Compound  Space group  Case  Method  Remark  Result
beta-gallium(III) oxide  -  calcium–silicon complex (Ca(Ga)–Si(Ga)), most stable configuration of each charge state  HSE06  the supercell may bias an open shell's anisotropy; not checked against measurements  lowest principal value of the elastic dipole (positive if it expands the crystal) (charge +1, Fermi level at the valence band top) 5.1 eV; middle principal value of the elastic dipole (positive if it expands the crystal) (charge +1, Fermi level at the valence band top) 9.9 eV; highest principal value of the elastic dipole (positive if it expands the crystal) (charge +1, Fermi level at the valence band top) 14.3 eV
AlOs  Pm-3m  migration of the phosphorus interstitial  r2SCAN  not checked against measurements  migration barrier for diffusion in three dimensions (without zero-point energy) 0.55 eV; migration barrier for diffusion in three dimensions (with zero-point energy) 0.52 eV
baddeleyite-type hafnia  -  calcium–niobium complex (Ca(Hf)–Nb(Hf)), charge -2, spin 1/2, about C1 symmetry, nucleus: Hf with 7 O at 2.05 to 2.24 Å, 3.41 Å from the atom with the most spin  DD-PBE0 on HSE06 geometries  hardly checked against measurements for such a metal; the isotropic part lacks core polarization  isotropic ¹⁷⁷Hf hyperfine coupling a 15.3 MHz; axial ¹⁷⁷Hf hyperfine coupling b (A∥ = a + 2b) 0.32 MHz
diffusion of the pair of substitutional S and a vacancy on Rh sites along the Σ3 (111)[1-10] symmetric tilt grain boundary in CsCl-type RhAl  -  -  RPBE  not checked against measurements  segregation energy from the same defect in bulk RhAl (negative if bound) -1.47 eV
alpha-quartz silicon dioxide  -  carbon–sulfur complex (C(Si)–S(O)), most stable configuration of each charge state  HSE06  not checked against measurements  relaxation volume (charge +1, Fermi level at the valence band top) -5.8 Å³; relaxation volume (charge +1, Fermi level at the conduction band bottom) 11.0 Å³
oxygen vacancy close to the interface between SiO2 and the polar faces of 4H-SiC (model 4)  -  3.3 Å into the amorphous SiO2 from interface 1, the Si face, (0001), of 4H-SiC against SiO2, total charge 0, reaction: Si-Si + a free H atom → Si• + H-Si, or a bridge of H  r2SCAN  one path at one site in one model; may include a change elsewhere in the stack; not checked against measurements  reaction energy (final less initial state) -2.21 eV
boron phosphide  F-43m  tensile loading in the [111] direction, uniaxial stress state  r2SCAN  -  stiffness of the softest long-wavelength acoustic wave (at 15% tensile strain) 14.2 GPa
interstitial H near the Al2SiO5/GaN(0001) interface  -  1.8 Å from interface 1 into the amorphous Al2SiO5 layer, Ga-polar GaN(0001) in contact with a-Al2SiO5, +1 charge state bonded to 1 O, -1 charge state bonded to 1 Si  HSE06  one site in one model; includes a wider rearrangement of the stack; not converged with the cell's size; its depth differs with its charge; this method missed its lab check; includes rebonding  mass-weighted displacement ΔQ between the charge states (+1/-1) 15.3 amu^½ Å